Calculated properties

PBEsol run on Sb atom migration along the coincidence-matched Rh(111)/TiN(111) heterointerface with Ti-terminated TiN, lattices matched 16:13 by surface cells, in-plane rotation 13.9°, TiN lattice strained to fit by -0.4% and -0.4% (remark: the same calculation in r2SCAN missed its lab check; an idealized interface) finished: energy of substitutional Sb relative to the lowest-energy Sb configuration there = 0.00 eV, energy difference between the substitutional Sb–vacancy pair on Rh sites and the most stable state of Sb there = 1.18 eV